Computed values

[LDA] intermetallic Ta3W3Mo2 (space group Cmm2): electronic DOS in a window of about ±0.2 eV centered on the Fermi energy = 0.560 states/eV per atom
[PET-OMAD-S (machine-learned potential)] AuCu3-type YPt3 (remark: without LO-TO splitting): top zone-centre optical mode = 200 cm-1
[PBEsol] sodium chromium sulfide (Na6CrS4) (space group P63mc), spins ferromagnetic: electronic DOS in a window of about ±0.4 eV centered on the Fermi energy = 0.350 states/eV per atom, spin polarization ratio near the Fermi energy = 99.95 %, max. atomic spin moment m_s = 3.039 μB
[r2SCAN+rVV10] vanadium platinum sulfide (VPt2S6) (space group R-3), spins alternating (0001) planes: magnetic moment per atom = 0.00 μB/atom